Simulation summary

YCrNbO6 in No. 31 by r2SCAN+U (remark: the magnetic order is undecided) -> highest magnetic moment on any atom 1.77 μ_B, magnetization 0.23 T, ferromagnetic stabilization energy relative to the lowest competing magnetic order 0.0 meV per magnetic atom
Mg3SnP2Se2 in No. 156 by r2SCAN+rVV10 -> ΔEf -0.8 eV/atom
Cr5AlC4 in No. 194, double counting: fixed, bands: r2scan, kelvin: 600 by r2SCAN+DMFT at 600 K with a fixed double counting, paramagnetic -> DMFT-calculated electronic gap of the paramagnet 0.0 eV, maximum persistent local moment μ_loc (one Cartesian component, paramagnetic DMFT) 0.74 μ_B, max. local √⟨m_z²⟩ (DMFT) 2.05 μ_B
Ga2RuO6 in No. 150 by r2SCAN meta-GGA -> net spin moment 0.0 μ_B/atom